Calculated properties

orthorhombic KAlSeS [Pna2₁, no. 33] was studied in DFT (PBE), where its formation energy from the elements equals -1.2 eV/atom.

CsUO3I [Cmcm] was studied in DFT (r2SCAN), where its formation energy from the elements equals -2.8 eV/atom.

wurtzite AlN was studied in HSEsol, where its formation energy from the elements equals -1.6 eV/atom. Measurements on it find a formation enthalpy of -318 kJ/mol, or -1.648 eV/atom (hexagonal, 298 K).

Within DFT (r2SCAN), orthorhombic Li₂MgGeO₄ [Imma, no. 74] is found to have a formation energy from the elements of -2.3 eV/atom.

Within DFT (PBEsol), NdSn4Sb4 [R-3m] is found to have a formation energy from the elements of -0.2 eV/atom.

Within DFT (r2SCAN), orthorhombic ThNi₃Pt₂ [Amm2, no. 38] is found to have a formation energy from the elements of -0.6 eV/atom.

Within r2SCAN+U, VTcO4 [I41md] is found to have a formation energy from the elements of -2.1 eV/atom.

Within DFT (PBE), half-Heusler TaCoSb is found to have a formation energy from the elements of -0.1 eV/atom.